DFT results

crystal & symmetry & case & functional & mean outward shift of the defect site's first shell of neighbours [Å] & largest shift of a host atom [Å] \\
\hline
ordered Sc0.625Al0.375N & P4mm & neutral scandium vacancy defect (Vac_Sc) (site 1 of 4), 32 atoms/cell & r2SCAN meta-GGA & 0.106 & 0.182 \\
Ni4 Zn1 & R-3m & neutral zinc vacancy defect (Vac_Zn), 35 atoms/cell & DFT (PBEsol) & -0.038 & 0.072 \\